Simulation summary

Calculations on the point defect Fe_Ge in cristobalite-like GeSe2 (I-42d, no. 122) with DFT-HSE06 yield a distance between Fe and its nearest neighbor Se in the 0 charge state of 2.35 Å, an off-center distance of the Fe dopant, charge state 0 of 0.03 Å, a distance between Fe and its nearest neighbor Se in the -1 charge state of 2.39 Å, an off-center distance of the Fe dopant, charge state -1 of 0.01 Å, a distance between Fe and its nearest neighbor Se in the -2 charge state of 2.44 Å and an off-center distance of the Fe dopant, charge state -2 of 0.01 Å.
With DFT-HSE06, we obtain for the point defect Fe_W in 2H-WSe2 a distance between Fe and its nearest neighbor Se in the 0 charge state of 2.44 Å, an off-center distance of the Fe dopant, charge state 0 of 0.10 Å, a distance between Fe and its nearest neighbor Se in the -1 charge state of 2.51 Å, an off-center distance of the Fe dopant, charge state -1 of 0.07 Å, a distance between Fe and its nearest neighbor Se in the -2 charge state of 2.51 Å and an off-center distance of the Fe dopant, charge state -2 of 0.05 Å.